Computed values

Q: What does r2SCAN give for intermetallic AuBi in P21/m, #11?
A: The atomic volume is 24.5 Å3/atom.

Q: What does r2SCAN give for Ba2Ca2AsBiS in I4mm, #107 (using the Ba2Ca2SbBiS cell parameters)?
A: The effective mass of electrons is 0.27 m0.